According to HSE06, cubic Ba2CoO6U [Fm-3m, cubic] (remark: doubtful) has a theoretical band gap Eg of 0.0 eV.